Computed values

| Compound | Symmetry | Theory | Result |
|---|---|---|---|
| GdNiO3 (gadolinium nickelate) | R-3c, no. 167 | r2SCAN | density 8.27 g/cm³; energy above competing phases 25 meV/atom; cohesive energy 5.88 eV/atom; states at Fermi level 0.11 per eV per atom |
| LaNiZnSi2 | I-4m2 | PBEsol | resistivity at 300 K of a square wire 8 nm wide 41.3 μΩ cm |